formula & space group & system & functional & remark & result \\
\hline
antiferroelectric ZrPbO$_3$ & - & Fe$_{\mathrm{Zr}}$ defect & r2SCAN meta-GGA & - & shortest Fe–O separation, defect charge -4 1.99 Å; displacement of Fe from the lattice site in charge state -4 0.58 Å \\
rhombohedral TiBaO$_3$ & - & Fe$_{\mathrm{Ti}}$ defect & r2SCAN meta-GGA & - & shortest Fe–O separation, defect charge +3 1.83 Å; displacement of Fe from the lattice site in charge state +3 0.13 Å; shortest Fe–O separation, defect charge +2 1.79 Å; displacement of Fe from the lattice site in charge state +2 0.11 Å; shortest Fe–O separation, defect charge +1 1.78 Å; displacement of Fe from the lattice site in charge state +1 0.08 Å \\
YAG (Y3Al5O12) & Ia-3d & interstitial Fe & r2SCAN meta-GGA & this charge state isn't settled & shortest Fe–O separation, defect charge +4 1.75 Å \\
orthorhombic ordered Mg$_{0.5}$Zn$_{0.5}$O & No. 26 & Fe$_{\mathrm{Zn}}$ defect, alloy with ordered site occupancies & DD-RSH-CAM & - & shortest Fe–O separation, defect charge +3 1.89 Å; displacement of Fe from the lattice site in charge state +3 0.01 Å; shortest Fe–O separation, defect charge +1 1.88 Å; displacement of Fe from the lattice site in charge state +1 0.00 Å; shortest Fe–O separation, defect charge 0 2.01 Å; displacement of Fe from the lattice site in charge state 0 0.04 Å \\
rhombohedral AlLaO$_3$ & - & Fe$_{\mathrm{i}}$ defect & r2SCAN meta-GGA & - & shortest Fe–O separation, defect charge +3 1.80 Å; shortest Fe–O separation, defect charge +2 1.84 Å; shortest Fe–O separation, defect charge +1 1.91 Å; shortest Fe–O separation, defect charge 0 1.97 Å \\